Computed values

Task: estimate the PBEsol on HSE06 geometries result for rhenium incorporated on the silicon sublattice in 4H-silicon carbide (4H polytype, charge +1, spin 1, on the quasi-cubic site of Si, about C3v symmetry, nucleus: Si with 4 C at 1.88 to 1.90 Å, 3.16 Å from the atom with the most spin, mean of 9 alike) (remark: the isotropic part lacks core polarization).
Answer: isotropic ²⁹Si hyperfine parameter A_iso -26.7 MHz and A_dip(²⁹Si) (A∥ = A_iso + 2A_dip) -2.24 MHz

Q: What does DD-PBE0 on HSE06 geometries give for a boron–nickel defect pair (B_Si–Ni_i) in silicon (Si) (charge 0, spin 1/2, about Cs symmetry, nucleus: Si with 4 Si at 2.35 to 2.37 Å, 4.68 Å from the atom with the most spin) (remark: another electronic state than HSE06's; the isotropic part lacks core polarization)?
A: The isotropic ²⁹Si hyperfine parameter A_iso is -0.49 MHz and the A_dip(²⁹Si) (A∥ = A_iso + 2A_dip) is -2.14 MHz.